First-principles data

| Formula | Space group | Case | Theory | Remark | Result | measured |
|---|---|---|---|---|---|---|
| YRbS2 | R-3m, no. 166 | - | HSE06@PBE | - | calculated minimum direct band gap 4.051 eV | - |
| Sn2Pb3S5 | C2/m, no. 12 | +2.25% shear, axes [100] and [010] | r2SCAN | - | strain energy -4.143 meV/atom; shear stress 0.359 GPa | - |
| Ta2LiNaO6 | R3, no. 146 | - | PBEsol | - | K_0 121 GPa | - |
| W4MnSi | P4/mcc | - | PBE | - | formation energy from the elements -0.02 eV atom⁻¹ | - |
| Li3PO4 | Pmn21, no. 31 | using the Li3VO4 cell parameters | PBE | - | average nearest-neighbor distance ⟨d_NN⟩ 1.728 Å; mean distance between the phosphorus site and the 4 closest atoms 1.569 Å | - |
| ZrS2 | Fm-3m, no. 225 | - | PBEsol | doubtful | DOS near E_F (about ±0.2 eV) 0.193 states/eV per atom | - |
| Ta2O5 | C2/m, no. 12 | uniaxially strained by -0.8% along [010] | PBEsol | - | first-shell O bond distance (max.) 2.068 Å; mean strain normal to the load axis 0.786 % | - |
| Y2O3 | R-3c, no. 167 | -0.8% (11-20) biaxial strain | PBE0@PBE | - | calculated minimum direct band gap 6.945 eV | unstrained Y2O3 (Ia-3): band gap = 5.6 eV (approximate value) |